{"compound": "regular Al-O bond near the interface of Al2O3 on Ge(001)", "system": "0.9 Å into the amorphous Al2O3 from interface 1, the upper (001) face of Ge against Al2O3, total charge 0, reaction: Al-O + HF → Al-F + H-O", "method": "r2SCAN", "remark": "one path at one site in one model; a route with other bond changes is lower; the end is hardly a minimum; only H's modes are counted, with one too many at the saddle; not checked against measurements", "zero-point energy correction to the forward activation energy, with hydrogen [eV]": -0.059, "ΔE_ZPE‡ (forward, D) [eV]": -0.042, "ZPE correction to the reverse activation energy (H) [eV]": -0.045, "ΔZPE of the reverse barrier with deuterium [eV]": -0.032, "change in reaction energy due to zero-point energy, for hydrogen [eV]": -0.014, "reaction ZPE change, products minus reactants, with D [eV]": -0.010}
{"compound": "Si dangling-bond site (neighbours: two C, one O) near the SiO2-on-3C-SiC(001) interface", "system": "0.8 Å into the 3C-SiC from interface 2, total charge 0, reaction: Si• + H2 → Si-H + H", "method": "r2SCAN", "remark": "one path at one site in one model; only H's modes are counted; the same calculation in HSE06 missed its lab check", "zero-point energy correction to the forward activation energy, with hydrogen [eV]": -0.074, "ΔE_ZPE‡ (forward, D) [eV]": -0.052, "ZPE correction to the reverse activation energy (H) [eV]": -0.017, "ΔZPE of the reverse barrier with deuterium [eV]": -0.012, "change in reaction energy due to zero-point energy, for hydrogen [eV]": -0.057, "reaction ZPE change, products minus reactants, with D [eV]": -0.040}
{"compound": "O dangling bond (one Al back-bond) near the a-Al2O3/1L-MoS2 interface", "system": "0.9 Å into the amorphous Al2O3 from interface 2, total charge 0, reaction: O-H + H′2 → O-H′ + HH′", "method": "r²SCAN+rVV10", "remark": "one path at one site in one model; only H's modes are counted; not checked against measurements", "zero-point energy correction to the forward activation energy, with hydrogen [eV]": 0.106, "ΔE_ZPE‡ (forward, D) [eV]": 0.075, "ZPE correction to the reverse activation energy (H) [eV]": 0.102, "ΔZPE of the reverse barrier with deuterium [eV]": 0.072, "change in reaction energy due to zero-point energy, for hydrogen [eV]": 0.003, "reaction ZPE change, products minus reactants, with D [eV]": 0.002}
{"compound": "reaction Co(tmeda)Cl2* → Co(CH3N(CH2)CH2CH2N(CH3)CH3)Cl2* + H* on Si-terminated CoSi2(111)", "system": "tmeda: tetramethylethylenediamine", "method": "rev-vdW-DF2", "remark": "the barrier may be far too high, as the path may not begin at the reactant's lowest pose", "E_ZPE(TS) − E_ZPE(IS) [eV]": -0.22}
{"compound": "CpRu(CO)2(C2H5)(ads) → CpRu(CO)2(C2H4)(ads) + H(ads) on Ru(0001) at a NH precoverage of 7.5 nm⁻²", "system": "lateral cell area: 1.59 nm²", "method": "rev-vdW-DF2", "remark": "the layer has a lower arrangement that the search missed", "E_ZPE(TS) − E_ZPE(IS) [eV]": -0.13}